According to PBEsol, PrAu₃In₂ in P3̄m1 has a volumetric mass density of 12.39 g cm⁻³, a formation energy ΔE_cp relative to the most competing phases of 28 meV atom⁻¹ and a total DOS at the Fermi energy of 0.43 per eV per atom.
According to r2SCAN+rVV10, BaMgI₄ in Pnma has a volumetric mass density of 4.18 g cm⁻³, a formation energy ΔE_cp relative to the most competing phases of 82 meV atom⁻¹ and a cohesion energy of 3.20 eV per atom.